First-principles data

Crystal, System, Theory, Result
first saddle point on the aqueous pathway for Si-Si bond cleavage in Si(SiH₃)(OH)₂-SiH₃ (Si cluster model) by HF₂⁻, "2 further explicit waters, etchant at 1 mol/L, associative path; at this point: Si-F forms and 2 H transfers", ωB97M-V/SMD//B3LYP-D4, Si–Si(leaving group) Wiberg bond index 0.93; q_IAO(central Si) 1.10 e; charge of the departing Si atom in the intrinsic atomic orbital basis 0.34 e; Si-F WBO (bond being formed) 0.12
"intermediate in the aqueous oxidation of the Si-Si bond of SiF2-Si on an edge of a ten-atom cage cut from silicon and capped with H, as on a (100) face (a cluster model of silicon) by H2O2 with HF", "3 further explicit waters, etchant at 1 mol/L, its parts already together, multistep oxidation; at this point: adduct", ωB97M-V/SMD//B3LYP-D4, Si–Si(leaving group) Wiberg bond index 0.88; q_IAO(central Si) 1.17 e; charge of the departing Si atom in the intrinsic atomic orbital basis -0.04 e; Wiberg bond index of the newly formed Si–O bond 0.47
the first intermediate in the aqueous cleavage of the Si-Si bond of SiH3-SiH3 (a cluster model of silicon) by OH⁻, "no further explicit waters, etchant at 1 mol/L, associative path; at this point: adduct", ωB97M-V/SMD//B3LYP-D4, Si–Si(leaving group) Wiberg bond index 0.74; q_IAO(central Si) 0.73 e; charge of the departing Si atom in the intrinsic atomic orbital basis 0.11 e; Wiberg bond index of the newly formed Si–O bond 0.46